Calculated properties

TaPt2 [Fd-3m] was studied in PBEsol, where its N(E) within ~0.2 eV of EF equals 0.954 states/eV per atom, its shear modulus (VRH average) equals 132.4 GPa, its aggregate Young's modulus Y (VRH) equals 343.7 GPa, its elastic stiffness constant C11 equals 402.7 GPa, its elastic stiffness constant C12 equals 223.0 GPa and its elastic stiffness constant C44 equals 171.8 GPa.

In2Ga2NSb3 [R-3m] was studied in LDA (remark: doubtful), where its N(E) within ~0.2 eV of EF equals 0.412 states/eV per atom.

ZrAgF6 [Fm-3m] was studied in r²SCAN-L, where its N(E) within ~0.2 eV of EF equals 0.746 states/eV per atom.

Within LDA, BaCuSO [Pmmm] (under uniaxial strain of -0.75% in the [001] direction) is found to have a N(E) within ~0.2 eV of EF of 0.409 states/eV per atom and an avg. Fermi velocity vF of 4.378 10⁵ m/s.

Within optB88-vdW, Mo2VSe6 [C2/m] is found to have a N(E) within ~0.2 eV of EF of 0.425 states/eV per atom, a spin polarization near EF of 39.24 % and a largest atomic spin magnetic moment of 0.523 Bohr magnetons.

Within SCAN, NbRu2Zn [Fm-3m] is found to have a N(E) within ~0.2 eV of EF of 0.810 states/eV per atom and an avg. Fermi velocity vF of 3.745 10⁵ m/s.

UAuCu4 [F-43m] was studied in PBEsol (remark: not the ground state; doubtful), where its N(E) within ~0.2 eV of EF equals 1.835 states/eV per atom.

Gd2B3C2 [Cmmm] was studied in r²SCAN+SOC, where its N(E) within ~0.2 eV of EF equals 0.261 states/eV per atom, its largest atomic spin magnetic moment equals 6.795 Bohr magnetons and its maximum absolute site-resolved orbital moment m_orb equals 0.008 Bohr magnetons.

Within r2SCAN, NbMn4Co [F-43m] is found to have a N(E) within ~0.2 eV of EF of 0.707 states/eV per atom, a spin polarization near EF of 24.13 % and a largest atomic spin magnetic moment of 2.291 Bohr magnetons.

Within r2SCAN, Mg2Zr2Sc [I4/mmm] is found to have a N(E) within ~0.2 eV of EF of 0.871 states/eV per atom, a shear modulus (VRH average) of 33.98 GPa, an aggregate Young's modulus Y (VRH) of 86.58 GPa, an elastic stiffness constant C11 of 103.9 GPa, an elastic stiffness constant C12 of 38.77 GPa and an elastic stiffness constant C13 of 51.04 GPa.

TaSn2S2Se4 [Cm] was studied in PBEsol, where its N(E) within ~0.2 eV of EF equals 0.207 states/eV per atom.

Within HSE12s, NiPtBi3 [P21/m] (+1.5% uniaxial strain along [001]) is found to have a N(E) within ~0.2 eV of EF of 0.407 states/eV per atom.

BaNbS3 [Pm-3m] was studied in MS-PBEl, where its N(E) within ~0.2 eV of EF equals 0.283 states/eV per atom.

Ti3Co2NiSi3 [Cm] was studied in PBEsol, where its N(E) within ~0.2 eV of EF equals 0.582 states/eV per atom.

AuZn2Ge [P4/mmm] was studied in r2SCAN, where its N(E) within ~0.2 eV of EF equals 0.314 states/eV per atom and its avg. Fermi velocity vF equals 10.45 10⁵ m/s.

Within optB86b-vdW, MnRh2In [P4/mmm] (-1% biaxial strain parallel to (001)) is found to have a N(E) within ~0.2 eV of EF of 0.618 states/eV per atom, an avg. Fermi velocity vF of 2.532 10⁵ m/s, a spin polarization near EF of 70.61 %, a largest atomic spin magnetic moment of 3.495 Bohr magnetons, a strain energy per atom of 2.246 meV atom⁻¹ and a ⟨σ∥⟩ (tension positive) of -2.361 GPa.

Within SCAN+rVV10, Tl2Sc2As2O [I4/mmm] is found to have a N(E) within ~0.2 eV of EF of 0.119 states/eV per atom.

Within r²SCAN+rVV10, RuCu4Au4 [I4/mmm] (in the RuCu4Ni4 lattice) is found to have a N(E) within ~0.2 eV of EF of 0.631 states/eV per atom.

CTe2 [Cmce] (P = 3 GPa) was studied in r2SCAN, where its N(E) within ~0.2 eV of EF equals 0.095 states/eV per atom.

Nb2Cr3N5 [P-6m2] was studied in vdW-DF3-opt1, where its N(E) within ~0.2 eV of EF equals 0.683 states/eV per atom.

Within PBEsol, Hf4Mo [R-3m] (in the Ta4Mo lattice) is found to have a N(E) within ~0.2 eV of EF of 1.000 states/eV per atom, a shear modulus (VRH average) of 64.13 GPa, an aggregate Young's modulus Y (VRH) of 174.3 GPa, an elastic stiffness constant C11 of 299.5 GPa, an elastic stiffness constant C12 of 168.8 GPa and an elastic stiffness constant C13 of 150.9 GPa.

KPrO2 [R-3m] was studied in r2SCAN, where its N(E) within ~0.2 eV of EF equals 1.267 states/eV per atom, its avg. Fermi velocity vF equals 0.463 10⁵ m/s, its spin polarization near EF equals 100 % and its largest atomic spin magnetic moment equals 1.841 Bohr magnetons.

Within LDA, BaBi2 [P21/m] is found to have a N(E) within ~0.2 eV of EF of 0.254 states/eV per atom.

Within PBEsol, TaPd7 [C2/m] is found to have a N(E) within ~0.2 eV of EF of 0.660 states/eV per atom.

Within revTPSS, Ti3NbN [Pm-3m] (on the lattice of Hf3NbN) is found to have a N(E) within ~0.2 eV of EF of 0.710 states/eV per atom.

Within WC, Cu3FeSe2S2 [Cmm2] is found to have a N(E) within ~0.2 eV of EF of 0.372 states/eV per atom, a spin polarization near EF of 94.51 % and a largest atomic spin magnetic moment of 2.528 Bohr magnetons.

V2CrFe [Fm-3m] (+4.5% shear strain between [110] and [001]) was studied in r2SCAN, where its N(E) within ~0.2 eV of EF equals 0.315 states/eV per atom, its avg. Fermi velocity vF equals 3.313 10⁵ m/s, its strain energy per atom equals 6.318 meV atom⁻¹ and its shearing stress (τ) equals 3.892 GPa.

Sc2CS [P-4m2] was studied in r2SCAN, where its N(E) within ~0.2 eV of EF equals 0.092 states/eV per atom.

Ti2CoNiSi2 [R3m] was studied in r2SCAN, where its N(E) within ~0.2 eV of EF equals 0.606 states/eV per atom, its shear modulus (VRH average) equals 49.32 GPa, its aggregate Young's modulus Y (VRH) equals 133.7 GPa, its elastic stiffness constant C11 equals 231.8 GPa, its elastic stiffness constant C12 equals 115.5 GPa and its elastic stiffness constant C13 equals 120.5 GPa.

ordered Hf0.5Ti2.5C2 [P3m1] (P = 16 GPa) was studied in r²SCAN+SOC, where its N(E) within ~0.2 eV of EF equals 0.288 states/eV per atom.

Within MS-B86bl, Ti2Ag5 [I4/mmm] is found to have a N(E) within ~0.2 eV of EF of 0.408 states/eV per atom.

CrV2WN4 [P-6m2] (under uniaxial strain of -3% in the [0001] direction) was studied in SOGGA, where its N(E) within ~0.2 eV of EF equals 0.499 states/eV per atom, its strain energy per atom equals 21.03 meV atom⁻¹ and its longitudinal stress in uniaxial tension (+) or compression (−) equals -25.91 GPa.